Within DFT-LDA, the (110) surface of InGaNAs [Pmc21] (6.6 Å film) is found to have an E_vac − E_CBM of 4.42 eV.

BaCrF8Sr2(110) surface [P-1] (3.5 Å film) was studied in r²SCAN, where its E_vac − E_CBM equals 2.13 eV.

CuSe3SrY(010) surface [P21/m] (8.1 Å film) was studied in HSE, where its E_vac − E_CBM equals 2.83 eV.

The (110) surface of Cs2Ga2As2O [C2/m] (7.6 Å film) was studied in r2SCAN+D4, where its E_vac − E_CBM equals 1.43 eV.

Within r²SCAN, AlGaIn3Sb5(100) surface [Imm2] (4.5 Å film) is found to have an E_vac − E_CBM of 3.87 eV.

Within GGA-PBEsol, GeO8TiZr2(010) surface [Imm2] (9.9 Å film) is found to have an E_vac − E_CBM of 5.33 eV.

Within sX-LDA, Ge3Si(010) surface [P21/m] (11.8 Å film, hydrogen-capped) is found to have an E_vac − E_CBM of 3.54 eV.

A (010) surface slab of strontium tungstate (about 12 Å thick (on the ordered crystal's own axes)) was studied in TASK, where its E_vac − E_CBM equals 2.34 eV.

Br3InMg(010) surface [Pnma] (3.9 Å film) was studied in SOGGA, where its E_vac − E_CBM equals 2.64 eV.

Within rev-vdW-DF2, MgS2SeZn2(100) surface [Imm2] (5.8 Å film) is found to have an E_vac − E_CBM of 3.80 eV.

AuSbTe(110) surface [C2/c] (4.2 Å film) was studied in r²SCAN, where its E_vac − E_CBM equals 3.88 eV.

A neutral tellurium antisite on the sulfur site in a sheet of GaInSTe (36-atom cell) was studied in HSE (remark: doubtful), where its E_vac − E_CBM equals 4.01 eV.